DFT results

Task: estimate the r2SCAN result for S substituting for Cu at the (112)[11̄0] symmetric tilt grain boundary in θ-CuAl₂ (number of solute atoms per unit GB area = 1.21 nm⁻²) (remark: may include another fault beside the boundary; a lower structure may exist).
Answer: nearest-neighbour S–Al spacing (minimum) 2.27 Å and normal expansion relative to the clean grain boundary 0.06 Å